DFT results

## step from cyclo[CH(O)CHCHCHCHCH]* and O* (initial state) to cyclo[CCHCHCH(O)CHCH]* and OH* (final state) on the Ir(100) facet
harmonic transition-state theory on optB88-vdW//rev-vdW-DF2 results
remark: the same calculation in rev-vdW-DF2 missed its lab check on barriers; the barrier may be too low, as DFT didn't follow the whole path
log10 of the reverse rate constant in s⁻¹ at 300 °C, per site at unit coverages: 3.1

## surface reaction between MoF6* and Si(CH3)3* giving MoF5* and SiF(CH3)3* on molybdenum (110)
harmonic transition-state theory on optB88-vdW//rev-vdW-DF2 results
remark: the same calculation in rev-vdW-DF2 missed its lab check on barriers; only an estimate, as no saddle converged; further bonds break past the saddle
log10 of the reverse rate constant in s⁻¹ at 300 °C, per site at unit coverages: -1.8

## the reaction RhCl(CO)* → RhCl* + CO* on Rh(211) precovered with 5.6 CO per nm², 1.07 nm² cell
harmonic transition-state theory on rev-vdW-DF2 results
remark: this method missed its lab check on clean surfaces' barriers; the saddle has no imaginary mode on a rigid slab; the saddle is mainly another motion than the bond's breaking
log10 of the reverse rate constant in s⁻¹ at 300 °C, per site at unit coverages: 10.7